DD-PBE0 on HSE06 geometries run on diamond cubic Si (Fd-3m), Au on Si's site next to B on Si's site, charge +1, spin 1/2, about C3v symmetry, nucleus: Si with 4 Si at 2.35 to 2.36 Å, 5.74 Å from the atom with the most spin, mean of 3 alike (remark: sensitive to the k-mesh; the isotropic part lacks core polarization) finished: Si-29 contact hyperfine constant = -5.02 MHz, ²⁹Si anisotropic HFCC A_aniso (A∥ = A_iso + 2A_aniso) = -1.60 MHz